First-principles data

We ran r2SCAN+rVV10 on the reaction P=O + HCl → P(Cl)-OH of one molecule with one P=O bond in P-doped silica glass (PSG, atomic P/Si = 1/8, Si32P4O74 supercell) (at one 1.45 Å bond picked for a low transition state, with the attacked P bonded to 4 O, and the double bond's O to 1 P, in the product) (remark: the glass is a bond-switching model) and found that its Bader charge on P at the site of attack is 3.51 e, its net Bader charge on the double-bond oxygen is -1.40 e, its AIM charge on the chlorine atom from the reactant molecule is -0.52 e and its Bader effective charge of the H atom that undergoes transfer is 0.67 e. When the reaction P-O + CH3OH → P-OCH3 + H-O of one molecule with one P-O bond in borophosphosilicate glass with three B and two P to 14 Si (modelled as Si28B6P4O75) (at one 1.57 Å bond picked as typical, with the attacked P bonded to 4 O, and the leaving O to 1 P and 1 Si at an angle of 123° to the bond, with the molecule beside it, before it reacts) is calculated with r2SCAN+rVV10 (remark: the glass is a bond-switching model), the Bader charge on P at the site of attack is 3.78 e, the atoms-in-molecules (AIM) net charge of the leaving oxygen is -1.59 e, the AIM charge on the oxygen atom from the reactant molecule is -1.21 e and the Bader effective charge of the H atom that undergoes transfer is 0.66 e.